Calculated properties

## cubic Y2O3 (space group Ia-3), N on O's site next to a vacancy of Y, in its lowest form at each charge
DD-r²SCAN results
remark: not checked against measurements
Ω_rel for q = +2 with E_F at the valence-band maximum: 3.0 Å3
relaxation volume for q = +2, E_F at the CBM: 12.3 Å3
(dE_f/dε_∥)_min over orientations, (001) biaxial strain, tension positive, q = +2, E_F = E_VBM: -41 meV/%
upper bound over defect orientations of the formation energy change per unit tensile biaxial strain in the (001) plane, charge +2, Fermi level at VBM: -12 meV/%
rate of change of the formation energy with uniaxial-stress tensile strain along [110], q = +2, Fermi energy at the valence band edge, lowest value over orientations: -42 meV/%
formation energy change per unit tensile strain under [110] uniaxial stress, highest value over orientations, q = +2, E_F at the valence band maximum: 33 meV/%

## polar Pca2₁ phase of ZrO2 with 18.8 cat.% Ti, stress-free, single Zr26Ti6O64 special quasirandom structure, collective polarization reversal through the Pbcm intermediate with oxygen crossing the cation planes
r²SCAN+rVV10 results
remark: this method missed its lab check; real films switch at far lower fields
intrinsic coercive field from max. dE/dP along the path, forward switching: 10.7 MV/cm
intrinsic coercive field from the maximum slope of the switching path, backward: 10.8 MV/cm

## O2 adsorption complex on OH-covered amorphous InGaZnO4, with 6.9 OH groups/nm², 0.86 intact molecules per nm²
r²SCAN+rVV10 results
remark: one small patch, and a learned potential made the glass; the surface is metastable, as it has a lower form
net Bader charge of the adsorbate: -0.04 e
adsorption-induced vacuum level shift: 0.07 eV
adsorbate spin magnetic moment from Hirshfeld partitioning (absolute value): 1.95 μB

## interstitial N at the coincidence interface of Al-terminated θ-CuAl2(001) with O-terminated α-quartz SiO2(0001), one solute atom per 1.08 nm², with SiO2 strained 3.5% and -0.4% to fit a 3:5 surface-cell match at 15° rotation
PBEsol results
remark: not checked against measurements; an idealized interface, with no sites tried inside the SiO2; the partner has distorted
most negative segregation energy from an interstitial site in bulk CuAl2 (negative if segregation is favoured): -0.50 eV

## single S_Si defect 4.4 Å beneath the Si-terminated t-MoSi2(112) surface
r²SCAN+rVV10 on rescaled rev-vdW-DF2 geometries results
remark: the same calculation in rev-vdW-DF2 missed its lab check on pure metals
S-for-Si substitutional energy with μ(S) = E(H2S, gas) − E(H2, gas) and μ(Si) = E(solid Si) per atom: 1.08 eV

## wurtzite-type Al0.75Sc0.25N with magnesium substituted on 4.17% and zirconium on 4.17% of the cation sites, stress-free, Al32Sc12Zr2Mg2N48 SQS supercell, one configuration, monodomain
r²SCAN+rVV10 results
remark: not checked against measurements
e33: 2.41 C/m2
e31: -0.73 C/m2
e15: -0.29 C/m2
effective thin-film piezoelectric coefficient e31,f: -2.14 C/m2

## Si(100)-(2×1):F with F–Si–Si–F dimers, C atom (in CH3; bonded to 3 H, and to Si of the surface) of reacted AlMe2Cl (split into CH3AlClF (with F from the slab, on F) and CH3 (on Si)), adsorbate coverage of 0.85 per nm²
HSE06 ΔSCF on r²SCAN+rVV10 geometries results
remark: not checked against measurements; other products may be lower
shift in C 1s binding energy from that of C bonded to 3 H and Al in gas-phase dimethylaluminum chloride (DMAC): 0.08 eV

## oxygen vacancy in amorphous In–Ga–Zn–O (In:Ga:Zn = 5:1:6), mean over samples, E_F = E_CBM, vs. ½O2
DD-PBE0 results
remark: a learned potential made the glass; not checked against measurements
ΔE_f of the most stable configuration among the sites, q = +2: 2.34 eV
ΔE_f of the most stable configuration among the sites, q = 0: 2.49 eV

## zincblende Zn0.67Mg0.33O with 2.08% Ti and 2.08% charge-compensating vacancies on the cation sublattice, zero pressure, one Zn30Mg16TiO48 SQS
HSE06 on r²SCAN+rVV10 geometries results
remark: this method missed its lab check
theoretical VBM–CBM gap (counting any defect levels): 2.82 eV

## NH2/NH-terminated β-Si3N4(0001) (6.0 NH2/nm², 6.0 NH/nm²), etch step (*N)2SiF2 + HCOOH(g) → (*N)SiF2(OCHO) + *NH (HCOOH breaking the Si-N back bond; once the site has reacted with 1 HF; the site also has a dative bond to *NH2), 1.50 nm² supercell
r²SCAN+rVV10 results
remark: other bonds change too; charges from the smooth valence density
total Bader charge Q of the gas-derived atoms in the adsorbed-product structure: -0.38 e

## stepped Si(001)-2x1:H surface, SB steps, no rebonding at the edge, reaction H* + H* → H2(g) (recombinative desorption) at two neighbouring atoms of a step's edge (Si-H and Ge-H), surface cell area 4.73 nm²
RPBE//r²SCAN+rVV10 results
remark: not checked against measurements; a state with two lone dangling bonds may have a lower, spin-polarized form; includes a rearrangement after desorption; its electronic state is in doubt
E_des (product): -0.17 eV

## CH3N(CH)CHCHNCH3 on the mixed cobalt/silicon-terminated CoSi (100) surface
rev-vdW-DF2 results
net Bader charge of the adsorbate: -0.62 e
ΔWF on adsorption, 1.17 nm² per adsorbate: -1.39 eV
highest harmonic wavenumber of the adsorbate: 3041 1/cm

## one Ag atom on free-standing monolayer 1H-MoS2 with O in place of both S atoms of one column
RPBE on r²SCAN+rVV10 geometries results
remark: not checked against measurements
barrier to cross the sheet from its landing position: 6.53 eV

## NiRhAs (space group No. 129), crystal structure from r2SCAN
LAK + Boltzmann transport with a constant relaxation time results
remark: the same calculation in r2SCAN missed its lab check on Hall coefficients for a constant mean free path
295 K ordinary Hall coeff. (low field, B along a, − for electrons, + for holes): -3.85 ×10⁻¹⁰ m³/C
normal Hall coefficient at 295 K in a weak magnetic field parallel to c (negative for n-type conduction): 2.60 ×10⁻¹⁰ m³/C
295 K ordinary Hall coeff. (low field, avg. over directions, − for electrons, + for holes): -1.70 ×10⁻¹⁰ m³/C

## N dopant on the O site at the 180° (010) domain wall in orthorhombic Pca2_1 HfO2, with the tetragonal pattern kept and the polar layers in register, at -1% biaxial strain across the polar axis, charge -1, defect at (0.25, 0.75, 0.25) of the non-polar parent's cell, 3-fold O site, one defect per 53 Å² of wall
r²SCAN on r²SCAN+rVV10 geometries results
remark: not checked against measurements; uncorrected for its images' field, which can attract the wall
magnitude of the energy change of the defect from one domain to the other: 0.001 eV

## clean TiN (100) facet, reaction [C4H10O3Si]H* + MoO2Cl2 → [C4H10O3Si]MoOCl2(OH)* at a full inhibitor layer of butyltrihydroxysilane (bound by Si(nBu)(OH)3 → SiC4H11O3* + ½ H2; 5.6 per nm²), less one molecule per cell,, cell footprint 1.78 nm², gas pressure set to 10 Pa
transition-state theory on optB88-vdW//r²SCAN+rVV10 results
remark: not checked against measurements; from a constrained structure, not a true saddle; the product can fall back, so it assumes a further step that takes 1 s; the rate leaves out the wait in a deeper state, so may be far too fast; the top may be a constrained point on the way into the layer; with estimated vibrations
log10 of the net turnover frequency in s⁻¹ at 250 °C, neglecting competing reactions: -0.6
log10 of the net turnover frequency in s⁻¹ at 400 °C, neglecting competing reactions: -3.7
log10 of the net turnover frequency in s⁻¹ at 550 °C, neglecting competing reactions: -5.5

## first intermediate in the aqueous cleavage of the Zn-O bond of Zn(OH)(H2O)2-OZn(OH)(H2O)2 (a cluster model of an oxide of In, Ga, Zn or Sn, such as IGZO or ITO) by oxalic acid, 3 further explicit waters, etchant at 1 mol/L, a path on which the metal first binds the new group; at this point: with the bond whole and a new group other than water on the metal
ωB97M-V/SMD//B3LYP-D4 results
Zn-O Wiberg bond order (bond to the leaving group): 0.17
intrinsic atomic orbital partial charge on the central zinc atom: 1.56 e
IAO charge q(O) of the leaving atom: -1.10 e

## In-Ga-Zn oxide (amorphous, 2:1:1 metal atomic ratio), In atom (bonded to 5 O; 3.79 Å from the defect) at an O vacancy holding one H (charge +1; as H on metal; the missing O was bonded to 2 Ga and 1 Zn; nearest metals Ga at 1.8 Å, Zn at 1.9 Å, Ga at 2.6 Å, Ga at 2.7 Å and Ga at 3.7 Å)
HSE06 on r²SCAN geometries results
remark: such values missed their lab check, which had only other elements; a learned potential made the glass
¹¹⁵In NMR quadrupolar coupling parameter C_Q: -382 MHz

## gallium monoarsenide, substitutional Sb impurity at the As site, using elemental reference phases for the atomic chemical potentials
rev-vdW-DF2 with HSE06 band edges results
remark: not checked against measurements
defect formation energy with E_F halfway between the VBM and CBM: 0.77 eV
favoured charge state with the Fermi energy at the middle of the band gap: 0.00 e

## formation of Ru(acac)2* + acac* from Ru(acac)3* on Ru(0001), acac: acetylacetonate
harmonic transition-state theory on optB88-vdW//rev-vdW-DF2 results
remark: the same calculation in rev-vdW-DF2 missed its lab check on barriers; DFT didn't follow the whole path
log10 of the reverse reaction rate per site in s⁻¹ at unit coverages and 300 °C: -2.2
log10 of the probability of reaction per surface impingement from the gas at 300 °C: 0.0

## 1,3-CHD/Ir(211), 1.82 nm² cell, chd: 1,3-cyclohexadiene
rev-vdW-DF2 results
remark: not checked against measurements
average adsorption energy per adsorbate at a coverage of 0.5 nm⁻² (negative if bound): -3.43 eV
average adsorption energy per adsorbate at a coverage of 1.1 nm⁻² (negative if bound): -3.39 eV
average adsorption energy per adsorbate at a coverage of 1.6 nm⁻² (negative if bound): -3.33 eV
average adsorption energy per adsorbate at a coverage of 2.2 nm⁻² (negative if bound): -3.29 eV
average adsorption energy per adsorbate at a coverage of 2.7 nm⁻² (negative if bound): -2.63 eV
average adsorption energy per adsorbate at a coverage of 3.3 nm⁻² (negative if bound): -2.07 eV

## gas-phase reaction Al(CH3)2Cl → Al(CH3)2 + Cl
ωB97M(2)//PBE0-D3(BJ) results
remark: not checked against measurements
ΔH_rxn at 298 K: 514.0 kJ mol⁻¹

## zinc telluride, substitutional Hf impurity at the Zn site
DD-RSH-CAM results
remark: a charge may not be stable
lower end of the stable charge-state range: -2 e

## MgSiO3 in non-crystalline form, reaction Mg-O + HF → Mg-F + H-O of one molecule with one Mg-O bond, at one 2.35 Å bond picked as typical, with the attacked Mg bonded to 6 O, and the leaving O to 1 Si and 3 Mg at angles of 79°, 113° and 126° to the bond, in the product
r²SCAN+rVV10 results
remark: a learned potential made the glass; other bonds change too; the molecule falls apart with no barrier
Mg–O distance for the scissile bond (attacked to departing atom): 3.17 Å
distance between the attacked Mg and the F of the molecule: 2.01 Å
d(F_molecule–H_transferred): 3.33 Å
r(leaving O···transferred H): 0.97 Å

## Ge_Zn with added H near the a-HfO2/a-InGaZn4O7 interface, in the amorphous InGaZn4O7, 2.3 Å away from interface 1
HSE06 results
remark: one site in one model; shallow levels aren't counted
equilibrium charge state over the entire bandgap of amorphous InGaZn4O7: 3 e

## the reaction Al(CH3)3F* + RhF5* → Al(CH3)2F* + Rh(CH3)F5* on Rh(111)
RPBE//rev-vdW-DF2 results
remark: this method puts whole depositions too far uphill; a bond is so stretched that an adsorbate may be little more than its pieces; a pose with a barely broken bond is lower
ΔE_r (each adsorbed species calculated separately): -0.97 eV

## ZrIn2 (space group No. 141), crystal structure from r2SCAN
r²SCAN + Boltzmann transport with a constant mean free path results
remark: this method missed its lab check; a component's sign depends on the scattering that is assumed
295 K ordinary Hall coeff. (low field, B along a, − for electrons, + for holes): 2.56 ×10⁻¹⁰ m³/C
normal Hall coefficient at 295 K in a weak magnetic field parallel to c (negative for n-type conduction): 2.60 ×10⁻¹⁰ m³/C
295 K ordinary Hall coeff. (low field, avg. over directions, − for electrons, + for holes): 2.57 ×10⁻¹⁰ m³/C

## isolated neutral N–Pt diatomic system, most stable electronic state found
scalar-relativistic r²SCAN results
energy of the HOMO with the atoms 0.2 Å apart: -5.26 eV
energy of the HOMO with the atoms 0.25 Å apart: -5.23 eV
energy of the HOMO with the atoms 0.3 Å apart: -4.84 eV
energy of the HOMO with the atoms 0.35 Å apart: -4.51 eV
energy of the HOMO with the atoms 0.4 Å apart: -4.40 eV
energy of the HOMO with the atoms 0.45 Å apart: -4.56 eV

## [Cr(H2O)6]3+ + F- = [CrF(H2O)5]2+ + H2O (aqueous)
ωB97M-V/SMD//B3LYP-D4 with no outer waters results
remark: this method missed its lab check; the method's mean absolute error on like measurements is 8.1 log units
decadic logarithm of the complexation constant at 25 °C: 24.6
ΔG° of reaction at 25 °C: -140.5 kJ mol⁻¹

## HCl adsorbed on a bare NiSi(010) slab, Pnma convention with the shortest lattice constant along b, coverage 0.89 per nm², reacted: split into Cl (on Si) and H (on Si), 1 Cl-H bond opened
RPBE results
remark: not checked against measurements; the thin slab distorts; the surface is metastable, as it has a lower form; other products may be lower
reactive chemisorption energy, gas-phase reference (negative = exothermic): -1.68 eV

## NaCl-type MgO, film with +1% biaxial strain in the (111) plane, R-3m symmetry, pseudocubic frame with a ≤ b ≤ c, single-domain state at constant strain and 0 K
r²SCAN+rVV10 with PBEsol's Born charges and ε∞ results
remark: not checked against measurements; r2SCAN+rVV10 misses the rise in permittivity seen in real (Be,Mg)O films
large-signal out-of-plane permittivity over ±1 MV/cm: 9.90
P_ind normal to the film (E = 1 MV/cm): 0.79 μC/cm²
capacitive energy density at 1 MV/cm (E ⊥ film plane): 0.39 J/cm³

## WOCl3* → WCl3* + O* on W(110)
optB88-vdW//rev-vdW-DF2 results
remark: the same calculation in rev-vdW-DF2 missed its lab check; the saddle has no imaginary mode on a rigid slab; further bonds break past the saddle
forward barrier E_a,fwd, referenced to the adsorbed reactant: 0.64 eV